Task: estimate the WC result for ZnAl2 (P-3m1).
Answer: density of states within about 0.2 eV of the Fermi level 0.354 states/eV per atom and mean Fermi velocity 12.81 10⁵ m/s

Q: What does PBE give for Cs2PbF6 (Fm-3m) (at 0.5 GPa)?
A: The computed band gap is 3.93 eV.

Task: estimate the PBEsol result for Sc3YO6 (R3, no. 146) (+1.6% uniaxial strain along [0001]).
Answer: energy relative to the unstrained cell 1.376 meV/atom and uniaxial stress, positive in tension 2.499 GPa

Q: What does rev-vdW-DF2 give for ordered W0.75Mo0.25Se2 (Pmm2, no. 25)?
A: The lattice constant a is 3.303 Å, the lattice constant b is 13.07 Å, the lattice constant c is 5.721 Å, the density is 8.598 g/cm³ and the mean distance to the nearest neighbour is 2.544 Å.

Q: What does PET-OMat-S (machine-learned potential) give for Sn3In5Cu3Sb (Amm2, no. 38)?
A: The bulk modulus is 47 GPa.

Task: estimate the BLYP result for hieratite (K2SiF6) (remark: doubtful).
Answer: hole mass (harmonic mean over directions) 5.234 m_e

Task: estimate the SevenNet-0 (machine-learned potential) result for Mo4Cr2NbHf (P4/mmm, no. 123).
Answer: volume 15.9 Å³ per atom

Q: What does PBE give for LaYSiGeO7 (P1, no. 1) (+2.4% biaxial strain in the (010) plane)?
A: The computed smallest direct gap is 4.369 eV.

Task: estimate the MACE-MPA-0 (machine-learned potential) result for Ag4CaSb2 (R-3m, no. 166).
Answer: shear modulus (Hill average) 11.26 GPa, Young's modulus (Hill average) 31.39 GPa, elastic constant C11 90.20 GPa, elastic constant C12 50.10 GPa, elastic constant C13 26.60 GPa and elastic constant C33 69.65 GPa

Q: What does PBEsol give for huanzalaite (WMgO4) (-0.8% biaxial strain in the (100) plane)?
A: The computed smallest direct gap is 3.452 eV.
In the lab, unstrained WMgO4 (wolframite, P2/c) shows a band gap of 4.06 eV (direct, optical absorption).

Task: estimate the r2SCAN result for Ir3La (R-3m, no. 166) (+3% uniaxial strain along [1-100], other dimensions held) (remark: doubtful: the cells may differ in a second way, such as a distortion that only some of them made, so their differences needn't come from the stated change).
Answer: mean distance to the nearest neighbour 2.759 Å, shortest distance from Ir to its first shell of neighbours 2.605 Å and longest distance from Ir to its first shell of neighbours 2.822 Å

Task: estimate the MACE-MPA-0 (machine-learned potential) result for V2AgLaO6 (P4/mmm, no. 123) (at 8 GPa).
Answer: volume 11.4 Å³ per atom